DFT results

r2SCAN + transition-state theory with a kT/h prefactor run on O dangling bond (backed by one Si) near the interface of SiO2 on Si0.75Ge0.25(001) strained to Si, 5.3 Å into the amorphous SiO2 from interface 1, total charge 0, reaction: O-H + H′2 → O-H′ + HH′ (remark: one path at one site in one model; the reactants have a lower arrangement; the same calculation in HSE06 missed its lab check) finished: common logarithm of the forward rate coefficient in s⁻¹, with zero-point correction, at 125 °C = -20.9, common logarithm of the forward rate coefficient in s⁻¹, with zero-point correction, at 400 °C = -6.9
HISS + transition-state theory with a kT/h prefactor run on defect-free In-O bonding site near the interface of an a-SiO2 film on a-InGaZnO4 (model 2), 0.4 Å into the amorphous SiO2 from interface 1, total charge 0, reaction: among the atoms of In-O + H2, a step that breaks H-H and forms In-H and O-H (remark: one path at one site in one model; a more direct path may be much lower; not checked against measurements) finished: common logarithm of the forward rate coefficient in s⁻¹, with zero-point correction, at 125 °C = -8.3, common logarithm of the forward rate coefficient in s⁻¹, with zero-point correction, at 400 °C = 0.6, log10 of the reverse-reaction rate per second with zero-point vibrational energy correction, 125 °C = 9.8, log10 of the reverse-reaction rate per second with zero-point vibrational energy correction, 400 °C = 11.3
HSE06 + transition-state theory with a kT/h prefactor run on Si dangling bond with two C back-bonds and one N back-bond near the nitridated SiO2/4H-SiC(11-20) interface, 0.6 Å into the 4H-SiC from interface 1, total charge 0, reaction: Si• + H2O → Si-OH + H (remark: one path at one site in one model; an end point may not be fully relaxed; more than one step, with one saddle converged; not checked against measurements) finished: common logarithm of the forward rate coefficient in s⁻¹, with zero-point correction, at 125 °C = 3.5, common logarithm of the forward rate coefficient in s⁻¹, with zero-point correction, at 400 °C = 7.6, log10 of the reverse-reaction rate per second with zero-point vibrational energy correction, 125 °C = 1.6, log10 of the reverse-reaction rate per second with zero-point vibrational energy correction, 400 °C = 6.4
RPBE + transition-state theory with a kT/h prefactor run on an O vacancy near the interface of nitrided SiO2 on Si(001), 1.2 Å into the amorphous SiO2 from interface 1, total charge 0, reaction: Si-Si + H2 → Si-H + H-Si (remark: one path at one site in one model; not checked against measurements) finished: common logarithm of the forward rate coefficient in s⁻¹, with zero-point correction, at 125 °C = -19.7, common logarithm of the forward rate coefficient in s⁻¹, with zero-point correction, at 400 °C = -6.1, log10 of the reverse-reaction rate per second with zero-point vibrational energy correction, 125 °C = -10.0, log10 of the reverse-reaction rate per second with zero-point vibrational energy correction, 400 °C = -0.4
HSE06 + transition-state theory with a kT/h prefactor run on O vacancy near the interface of HfO2/SiO2 on Si(001), 0.3 Å into the Si from interface 1, the upper (001) face of Si against SiO2, total charge 0, reaction: Si-Si + NH3 → Si-NH2 + H-Si (remark: one path at one site in one model; not checked against measurements) finished: common logarithm of the forward rate coefficient in s⁻¹, with zero-point correction, at 125 °C = -33.7, common logarithm of the forward rate coefficient in s⁻¹, with zero-point correction, at 400 °C = -14.4, log10 of the reverse-reaction rate per second with zero-point vibrational energy correction, 125 °C = -3.3, log10 of the reverse-reaction rate per second with zero-point vibrational energy correction, 400 °C = 3.6